Simulation summary

| crystal | space group | case | functional | DOS within ~0.4 eV of E_F [states/eV per atom] |
|---|---|---|---|---|
| CuPd₂Sc | P4/mmm | zinc substituting for palladium (ZnPd), 1 of 16 replaced | r2SCAN | 0.456 |